Formula, Symmetry, Case, Method, Remark, Result
Pb4HfGe5, I-4, -, DFT (r2SCAN), -, calculated minimum vertical band gap 0.307 eV
L11 NiCu, R-3m, at 4.5 GPa, DFT-PBE, doubtful, electronic DOS in a window of about ±0.2 eV centered on the Fermi energy 0.860 states/eV per atom
HfTi2CN2, I4mm, -2.4% biaxial strain in the (001) plane, DFT-PBEsol, -, electronic DOS in a window of about ±0.2 eV centered on the Fermi energy 0.293 states/eV per atom; strain energy E_s 28.16 meV/atom; average in-plane stress (tensile positive) -19.18 GPa
ordered Mg0.75Cd0.25O, Pm-3m, -2% biaxial strain in the (001) plane, DFT (r2SCAN), -, volume 10 Å³/atom
Y2ScAlN4, R3m, +3% shear strain between [1-100] and [11-20], DFT-PBEsol, -, average distance from each atom to its closest neighbor 2.243 Å; min. Al–1NN distance 2.128 Å; longest Al–neighbour distance in the first coordination sphere 2.248 Å
alpha-LiH2N, I-4, -, DFT-PBEsol, -, lowest zone-center optical phonon frequency (negative if imaginary) 115.5 cm-1; average ε_∞ 2.839; isotropically averaged refractive index n(λ → ∞) 1.685; optical birefringence (extraordinary minus ordinary) 0.019
BiInS2, P3m1, at 6 GPa, DFT (LDA), -, electronic DOS in a window of about ±0.2 eV centered on the Fermi energy 0.234 states/eV per atom; avg. Fermi velocity v_F 7.199 10⁵ m/s
MnSnBi, Fmmm, -2.25% biaxial strain in the (010) plane, DFT-PBE, -, net magnetization 1.0 μB per atom
TiSiC2, P63mc, on the lattice of ZrSiC2, DFT (LDA), -, calculated band gap E_g 1.1 eV
ordered SnS0.25Se0.75, Pm, -, vdW-DF-cx, -, m_e* 0.15 mₑ
ordered InP0.875As0.125, Fmm2, +2% biaxial strain in the (001) plane, PET-OMAD-S (machine-learned potential), -, strain energy E_s 5.347 meV/atom; average in-plane stress (tensile positive) 1.615 GPa
BaFe2HfO6, P4/mmm, -, r2SCAN+rVV10, doubtful: it includes the strain energy of another functional's geometry, ΔE_f -2.2 eV/atom